Mo3MnRu2 [P4/mmm] by hybrid DFT (HSE06) → density of states within about 0.4 eV of the Fermi energy 0.640 states/eV per atom, near-E_F spin polarization 3.11 %, highest spin magnetic moment among all atomic sites 3.993 μ_B
S4Sc8Se3 [C2/m, monoclinic], neutral Sc vacancy defect (next to 3 S and 2 Se), supercell size: 30 atoms by DFT (r2SCAN) → average outward breathing displacement of the defect's nearest neighbours -0.013 Å, max. displacement of host atoms 0.142 Å
Co3Ga2Mn [Cmmm, orthorhombic] by DFT-PBEsol (remark: without LO-TO splitting) → highest phonon wavenumber at q = 0 (without LO–TO splitting) 285 1/cm
Al2CuSc3, film, in (101) orientation,, ~12 Å slab cut parallel to {310} of the cubic parent structure, with Mg occupying the outermost Al sites by hybrid DFT (HSE06) → density of states within about 0.2 eV of the Fermi energy 0.572 states/eV per atom